Computed values

- cubic Co in Fm$\bar{3}$m, no. 225, indium as a solute on the (111) face, In substituting for a mid-terrace surface Co atom on unreconstructed vicinal (332), close-packed B-type steps (triangular microfacet), terrace width 11.3 Å, one In per 7.3 Å of step: PBEsol height above the unrelaxed terrace 0.74 Å, shortest In-Co distance 2.61 Å
- cubic Mo in Im$\bar{3}$m, no. 229, platinum as a solute on the (110) face, Pt terrace adatom, non-reconstructed (5 4 $\bar{1}$) slab, steps ∥ [1$\bar{1}$1], 11.5 Å terraces, 8.1 Å of step per adatom: PBEsol height above the unrelaxed terrace 1.79 Å, shortest Pt-Mo distance 2.50 Å